First-principles data

Task: estimate the r2SCAN result for Ba₃Au₄In₄ (space group Immm, #71).
Answer: occupation n_5p per Ba atom 6.0, centroid of the occupied Ba 5p PDOS (EF = 0) -14.04 eV, occupation n_5d per Au atom 9.7, centroid of the occupied Au 5d PDOS (EF = 0) -4.78 eV, occupation n_5s per In atom 1.4 and centroid of the occupied In 5s PDOS (EF = 0) -5.38 eV